{"formula": "β-Si3N4(0001) terminated with 6.0 NH2 and 6.0 NH groups per nm²", "case": "reaction N-H* + Al(OiPr)3 → N-Al(OiPr)2* + iPrOH (first ligand exchange), in-plane supercell area of 1.50 nm²", "xc": "HSE06-D3(BJ)//r2SCAN+rVV10", "remark": "r2SCAN+rVV10 missed its lab check on barriers; the path ends above the lowest product, and the step's own rise may be far lower", "overall barrier (largest rise from any state to a later one, desorption included) [eV]": 2.24}
{"formula": "indium substituting for hafnium near the interface of amorphous HfO2 on amorphous In3GaZn2O8", "case": "within a-HfO2, 1.2 Å beyond interface 1, first shell of 6 O", "xc": "hybrid DFT (HSE06)", "remark": "one site in one model; one charge is only metastable; the glass itself may hold the carrier; this method missed its lab check", "transition level above valence band of amorphous In3GaZn2O8 (0/-1) [eV]": -0.26, "transition level below conduction band of amorphous In3GaZn2O8 (0/-1) [eV]": 2.52, "transition level above valence band of amorphous HfO2 (0/-1) [eV]": 0.17, "transition level below conduction band of amorphous HfO2 (0/-1) [eV]": 5.39}
{"formula": "isolated Pt adatom on two pseudomorphic Ag layers grown on Pt(111)", "xc": "DFT-PBEsol", "remark": "the added element's arrangement is assumed", "distance to the nearest Ag atom (at its lowest site) [Å]": 2.59, "height above the clean surface's outermost atom (at its lowest site) [Å]": 1.96, "Bader charge (at its lowest site) [e]": -0.34, "magnitude of its Hirshfeld spin moment (at its lowest site) [μB]": 0.00, "energy in the hcp hollow less that in the fcc hollow [eV]": 0.041}
{"formula": "Cu(100) (clean surface)", "case": "Cl atom (in ClH2Si; bonded to Si) of the adsorbed product of the step SiH2Cl2 → SiH2Cl* + Cl*, adsorbed at an areal density of 0.99/nm²", "xc": "r2SCAN on r2SCAN+rVV10 geometries", "remark": "the product may have lower forms", "Bader charge of Cl (ground state) [e]": -0.74, "Bader charge of Cl (with the core hole, counting its charge) [e]": -0.07, "adsorbate's gain of Bader electrons with the core hole (which overstates the charge transfer)": 0.70}
{"formula": "baddeleyite-type hafnium oxide", "case": "Sn–Lu complex (Sn_Hf–Lu_Hf), charge 0, spin 1/2, about C1 symmetry, nucleus: Sn with 6 O at 2.00 to 2.13 Å, part of the defect, 2.68 Å from the atom with the most spin", "xc": "hybrid DFT (HSE06)", "remark": "the isotropic part lacks core polarization", "isotropic ¹¹⁹Sn hyperfine coupling a [MHz]": 110, "axial ¹¹⁹Sn hyperfine coupling b (A∥ = a + 2b) [MHz]": 6.72}
{"formula": "clean Cu2O(111)", "case": "Si atom (in C8H21N2Si; bonded to H and 2 N, and to O and Cu of the surface) of reacted SiH2(NEt2)2 (split into C8H21N2Si (on Cu and O) and H (on Cu)), adsorbed at an areal density of 0.81/nm²", "xc": "r2SCAN ΔSCF on r2SCAN+rVV10 geometries", "remark": "not checked against measurements; another termination may be more stable; the surface is metastable, as it has a lower form; includes a rearrangement of the slab; other products may be lower", "core-level Si 2p3/2 binding-energy shift (relative to Si bonded to 2 H and 2 N in gaseous SiH2(NEt2)2) [eV]": 0.74, "initial-state part of the Si 2p3/2 shift (relative to Si bonded to 2 H and 2 N in gaseous SiH2(NEt2)2) [eV]": 2.43, "final-state (screening) part of the Si 2p3/2 shift (relative to Si bonded to 2 H and 2 N in gaseous SiH2(NEt2)2) [eV]": -1.69}
{"formula": "pristine NiSi(010) in the Pnma setting with b as the smallest lattice parameter", "case": "C atom (bonded to H, 2 C and Zr; one of 5 alike) of intact adsorbed ZrCp(NMe2)3, adsorbed at an areal density of 0.44/nm²", "xc": "RPBE ΔSCF on r2SCAN+rVV10 geometries", "remark": "its lab check passed, but had no case like this; the thin slab distorts; the surface is metastable, as it has a lower form; partly dissociated, with a bond stretched by over 18%; a charge-transfer final state, so the main line may lie higher", "core-level C 1s binding energy (from the Fermi level, calibrated to one measured line) [eV]": 284.82}
{"formula": "baddeleyite (zirconia)", "case": "O-site Se, charge +3, spin 1/2, on the O site with 3 Zr at a mean 2.09 Å, about C1 symmetry, nucleus: Zr with 6 O at 2.03 to 2.33 Å and 1 Se at 2.98 Å, 2.98 Å from the atom with the most spin", "xc": "PBEsol on HSE06 geometries", "remark": "this charge is never the stable one; the isotropic part lacks core polarization", "axial ⁹¹Zr hyperfine coupling b (A∥ = a + 2b) [MHz]": -5.64}